| Crystal | Symmetry | Method | Remark | Energy of formation [eV/atom] |
|---|---|---|---|---|
| SnVW2Se8 | P3m1, #156 | rev-vdW-DF2 | - | -0.32 |
| Co2Pt2PdNi | P4mm | AM05 | doubtful: it includes the strain energy of another functional's geometry | -0.04 |
| BiInZr6 | Pm-3, #200 | r2SCAN+rVV10 | doubtful: it includes the strain energy of another functional's geometry | -0.29 |
| SrAg2S2 | I41/amd | PBEsol | - | -0.90 |
| HfZnCu2S4 | P-42m, #111 | PBEsol | - | -0.80 |
| InGa2Se4 | P-42m | MS2 | doubtful: it includes the strain energy of another functional's geometry | -0.46 |
| PN2F5 | Immm, #71 | PET-MAD-S 1.6+D3(BJ) (machine-learned potential) | - | -2.03 |
| LaNiO6Br | P312 | r2SCAN+rVV10 | not the ground state | -1.21 |
| Au3Ta | Pm-3m, #221 | WC | - | 0.27 |
| MnCa2O3Br | P4/nmm, #129 | LDA | not the ground state; doubtful: it includes the strain energy of another functional's geometry | -2.65 |
| Ti2CaSrO6 | P4/mmm, #123 | r²SCAN | - | -3.46 |
| VSc3C2P2 | P-3m1, #164 | HSE06 | - | -0.89 |
| NiPtPdCu | F-43m | PET-OMat-S (machine-learned potential) | - | -0.05 |
| AlMn2CrB4 | Pmmm, #47 | PBEsol | - | -0.49 |
| In4Ni4Ru3FeMn4 | P-43m, #215 | PBEsol | - | 0.08 |
| Zn2LuYP2O2 | P2/m, #10 | LDA | doubtful: it includes the strain energy of another functional's geometry | -2.01 |
| Sn2MnZr6 | P-62m, #189 | SOGGA11 | - | -0.47 |
| PbGaKS4 | I-4, #82 | SevenNet-l3i5 (machine-learned potential) | - | -0.59 |
| MgHg2Te3 | I4/mmm, #139 | HSE06 | - | -0.35 |
| Cu5NiMn | Cm, #8 | PBEsol | not the ground state | 0.09 |
| Ga2InZn3Pt8Ti2 | I4/mmm, #139 | r²SCAN | - | -0.69 |
| In3B2Sb5 | I-4m2 | PET-OMat-S (machine-learned potential) | - | 0.30 |
| Sc4Sb2SiP | P-3m1, #164 | MACE-MPA-0 (machine-learned potential) | - | -0.94 |
| ordered InP0.5As0.5 | P4/mmm, #123 | RPA@r2SCAN | - | -0.06 |
| ordered Ga0.5Al0.5Se | I4/mcm, #140 | LAK | - | -0.66 |
| CuBaSb | P63/mmc, #194 | r²SCAN | - | -0.84 |
| NiMo8 | I4/mmm, #139 | r2SCAN+rVV10 | - | 0.13 |
| Rh2FeHf3 | P4/mmm, #123 | PBEsol | - | -0.68 |
| PbBaAsCl | Pmm2, #25 | r2SCAN+rVV10 | - | -1.26 |
| PtV2S6 | C2/m | rVV10 | - | -0.76 |
| ZrTi5CrN7 | R3m, #160 | AM05 | doubtful: it includes the strain energy of another functional's geometry | -1.62 |
| Ga3B3As4Sb2 | P3m1, #156 | PET-MAD-S 1.6 (machine-learned potential) | - | 0.05 |